Calculated properties

Calculations on a (111) slab of Hf$_2$Co$_6$B (Fm$\bar{3}$m, cubic) (12.9 Å slab) with DFT-r2SCAN yield a density of states within about 0.2 eV of the Fermi level of 0.494 states/eV per atom, a spin polarisation near the Fermi level of -51.26 % and a largest spin moment on one atom of 1.309 μB.